harmonic transition-state theory on optB88-vdW//rev-vdW-DF2 predicts that the reaction Ru(chd)* + O* → Ru(cyclo[CH2CHCHCHCHCH])* + OH* on Ru(10-15) (chd: 1,3-cyclohexadiene) (remark: the same calculation in rev-vdW-DF2 missed its lab check on barriers; an adsorbate's ring lies on the surface, and has nearly left its metal; the barrier may be far too high, as the path may not begin at the reactant's lowest pose) has a log10 of the backward rate constant in s⁻¹ (300 °C, per site at unit coverages) of 0.9.
RPBE predicts that Si diffusion in the fcc Rh matrix, away from grain boundaries (remark: the same calculation in r2SCAN missed its lab check) has an energy of the substitutional Si above the most stable state of Si there of 0.00 eV and an energy of the pair of substitutional Si and a vacancy on Rh sites above the most stable state of Si there of 1.59 eV.
LC-ωPBE-D3(BJ)/SMD//B3LYP-D4 predicts that the attack of two HF on the Si-C bond of Si(OH)2F-CH2SiH3 (cluster model for SiC or SiCO) in water (associative reaction path, 1 M etchant as a preformed complex, 3 added explicit waters) (remark: this method missed its lab check; the change with temperature is unreliable; B3LYP-D4 and ωB97M-V disagree, so the saddle may be misplaced) has a log10 of the Eyring rate per bond in s⁻¹ (80 °C, 1 mol/L of preassociated etchant) of -10.2.
LAK on r2SCAN geometries predicts that the 8 Ga atoms in amorphous In-Ga-Zn oxide (In:Ga:Zn = 5:1:3) (defect-free, quenched sample 5) (remark: such values missed their lab check; a learned potential made the glass) has a mean size of the quadrupole coupling C_Q of ⁷¹Ga (over all) of 11.2 MHz and a mean size of the quadrupole coupling C_Q of ⁷¹Ga (over the 7 bonded to 4 O) of 11.2 MHz.
rev-vdW-DF2 gives the reaction Ir(CH2CHCH2)3* + O* → Ir(CH2CHCH2)2(CH2CHCH)* + OH* on Ir(100) (remark: this method missed its lab check; a lower path, on which other bonds change too, may exist) an activation barrier from the separately adsorbed reactants of 0.33 eV.
RPBE-D3//r2SCAN+rVV10 gives OH on the α-cristobalite SiO2(101) facet with 4.9 Cl atoms per nm² (coverage 0.61 × 10¹⁴ cm⁻², molecular state) (remark: not checked against measurements; at best metastable, as a reacted form is lower in r2SCAN+rVV10) an adsorption energy (negative if bound) of -0.34 eV.
HSE06 gives Au occupying a lattice site of Si with additional H near the interface between a film of Si4O5N2 and its Si(001) substrate (3.4 Å from interface 1 on the Si side) (remark: one site in one model) a net spin moment (charge state -1) of 1 μB and a largest Hirshfeld spin of one atom, on Au (charge state -1) of 0.23 μB.
binary-encounter-Bethe (BEB) theory on Hartree-Fock orbitals with an ωB97M-V threshold gives gaseous SbMe2(NEtMe) (name: (ethylmethylamido)dimethylantimony) (remark: this method missed its lab check) a peak total electron-impact ionization cross section of 21.1 Å².